Simulation summary

compound, space group, functional, incompressibility [GPa]
Cd2GeSiO6, "R3, no. 146", MACE-MPA-0 (machine-learned potential), 152
Li2Ga2TaVS8, "C2/m, no. 12", MACE-MPA-0 (machine-learned potential), 57